Computed values

cubic zirconium carbide (100)/antifluorite lithium oxide (111) / r2SCAN+rVV10 (remark: this method failed a lab check: work of separation) / W_sep: 0.601 J/m2
AlB2-type ThNi₂ (101̄1)/trigonal germanium dioxide (101̄0) / r2SCAN+rVV10 (remark: this method failed a lab check: work of separation) / W_sep: 3.84 J/m2
monoclinic hafnium triselenide (101)/stannite Cu₂CdGeTe₄ (103) / r2SCAN+rVV10 / W_sep: 0.312 J/m2 / shortest nearest-neighbor distance across the interface: 2.35 Å / interface dipole potential: 0.189 eV
tungsten carbide-type molybdenum monocarbide (101̄0)–gold (001) interface / r2SCAN+rVV10 / W_sep: 2.70 J/m2 / work of adhesion (capped at twice the metal surface energy): 2.70 J/m2 / contact angle: 20.5 deg / interfacial distance: 1.95 Å